Simulation summary

r²SCAN ΔSCF on r²SCAN+rVV10 geometries predicts that a surface Ti atom (bonded to 5 O, and to F of the adsorbate; 0.8 Å below the adsorbate-free surface's top heavy atom) beside intact adsorbed HF on bare TiO2 anatase (101) surface (adsorption density 0.86 nm⁻²) (remark: its lab check passed, but had no case like this; its calibration, in a metal, may not carry over; less sure for a transition metal in a compound) has a Ti 2p3/2 core-level binding energy (CLBE, from the surface's pre-adsorption vacuum level, aligned to one measured peak) of 463.43 eV.

r²SCAN ΔSCF on r²SCAN+rVV10 geometries gives a Ti atom (bonded to 4 O, and to O of the surface) of intact adsorbed Ti(OMe)4 on OH/H-terminated Si(100)-(2×1) (one of each per dimer, all OH on the same side of the dimer row) (adsorption density 0.85 nm⁻²) (remark: its lab check passed, but had no case like this; the surface is metastable, as it has a lower form; its calibration, in a metal, may not carry over; at best metastable, as a reacted form is lower; less sure, as electrons probably drifted into a level that the hole pulls down; less sure for a transition metal in a compound) a Ti 2p3/2 core-level binding energy (CLBE, from the surface's pre-adsorption vacuum level, aligned to one measured peak) of 461.84 eV.

PBEsol ΔSCF on r²SCAN+rVV10 geometries predicts that a surface Ti atom (bonded to 5 N, and to Si of the adsorbate; level with the adsorbate-free surface's top heavy atom) beside intact adsorbed SiH3 on clean TiN(100) (adsorption density 0.86 nm⁻²) (remark: its lab check passed, but had no case like this; its calibration, in a metal, may not carry over) has a Ti 2p3/2 core-level binding energy (CLBE, Fermi-level reference, aligned to one measured peak) of 454.80 eV.

PBEsol ΔSCF on r²SCAN+rVV10 geometries gives a surface Ti atom (bonded to H and 8 Si, and to C of the adsorbate; level with the adsorbate-free surface's top heavy atom; one of 2 alike) beside intact adsorbed Ta(NMe2)5 on pristine C54 TiSi2(001) (adsorption density 0.64 nm⁻²) (remark: its lab check passed, but had no case like this; the thin slab distorts; the surface is metastable, as it has a lower form; its calibration, in a metal, may not carry over; at best metastable, as a reacted form is lower) a Ti 2p3/2 core-level binding energy (CLBE, Fermi-level reference, aligned to one measured peak) of 453.80 eV.

r²SCAN ΔSCF on r²SCAN+rVV10 geometries predicts that a surface Ti atom (bonded to 9 Ti, and to S of the adsorbate; 0.1 Å below the adsorbate-free surface's top heavy atom) beside reacted EtSH (split into C2H5S (on Ti) and H (on Ti)) on pristine Ti(0001) (adsorption density 0.84 nm⁻²) (remark: its lab check passed, but had no case like this; other products may be lower) has a Ti 2p3/2 core-level binding energy (CLBE, Fermi-level reference, aligned to one measured peak) of 453.49 eV, a ΔE_B(Ti 2p3/2) relative to the substrate line of -0.23 eV, an initial-state term of ΔE_B(Ti 2p3/2) relative to the substrate line of -0.17 eV and a core-hole screening contribution to the Ti 2p3/2 BE shift relative to the substrate signal of -0.06 eV.

PBEsol ΔSCF on r²SCAN+rVV10 geometries predicts that a Ti atom (bonded to 4 Br, and to 3 O of the surface) of intact adsorbed TiBr4 on pristine α-Al2O3(0001) (adsorption density 0.73 nm⁻²) (remark: its lab check passed, but had no case like this; partly dissociated, with a bond stretched by over 18%; its calibration, in a metal, may not carry over; less sure, as electrons probably drifted into a level that the hole pulls down; less sure for a transition metal in a compound) has a Ti 2p3/2 core-level binding energy (CLBE, from the surface's pre-adsorption vacuum level, aligned to one measured peak) of 462.64 eV.

PBEsol ΔSCF on r²SCAN+rVV10 geometries gives a Ti atom (bonded to 4 O, and to Co of the surface) of intact adsorbed Ti(OMe)4 on adsorbate-free (111) surface of CoSi2 with Si/Co/Si as its top three atomic layers (adsorption density 0.91 nm⁻²) (remark: its lab check passed, but had no case like this; its calibration, in a metal, may not carry over; less sure for a transition metal in a compound) a Ti 2p3/2 core-level binding energy (CLBE, Fermi-level reference, aligned to one measured peak) of 455.76 eV.

PBEsol ΔSCF on r²SCAN+rVV10 geometries predicts that a Ti atom (bonded to 4 Cl, and to 2 F of the surface) of intact adsorbed TiCl4 on AlN(0001) with 3/4 ML of F (1 ML = one per top-layer Al atom) (adsorption density 1.00 nm⁻²) (remark: its lab check passed, but had no case like this; the slab has an unscreened polarization field; the slab's own field lowers the top's lines by roughly 0.55 eV against the substrate's; its calibration, in a metal, may not carry over; a bond of the surface opens; less sure, as electrons probably drifted into a level that the hole pulls down; less sure for a transition metal in a compound) has a Ti 2p3/2 core-level binding energy (CLBE, from the surface's pre-adsorption vacuum level, aligned to one measured peak) of 464.43 eV.

r²SCAN ΔSCF gives a Ti atom (bonded to 1 H at 1.81 Å, 1 C at 2.16 Å and 3 Al at 2.67 to 2.83 Å; bonded to the added H; in the electrode's outer plane) at H on O's site (1.6 Å into the monoclinic HfO2(001) from the electrode's outer plane) in a stack of monoclinic HfO2(001) between Ti3AlC(001) electrodes (remark: atoms' shifts narrowly missed their lab check; one small model of the interface; the stack's own moments are left out) a Ti 2p3/2 XPS peak position in binding energy (E_F = 0, calibrated to one measured peak) of 454.41 eV and a Ti 2p core-level shift (CLS) referenced to the mean binding energy within the electrode in the absence of the defect of 0.24 eV.

r²SCAN ΔSCF on r²SCAN+rVV10 geometries gives a Ti atom (in Cl2Ti; bonded to 2 Cl, and to 4 O of the surface) of the adsorbed product of the step TiCl3* → TiCl2* + Cl* (earlier: TiCl4 dissociates at its bond to Cl) on bare wurtzite ZnO(10-10) (coverage 0.75 per nm²) (remark: its lab check passed, but had no case like this; its calibration, in a metal, may not carry over; the product may have lower forms; less sure, as electrons probably drifted into a level that the hole pulls down; less sure for a transition metal in a compound) a Ti 2p3/2 core-level binding energy (CLBE, from the surface's pre-adsorption vacuum level, aligned to one measured peak) of 462.60 eV.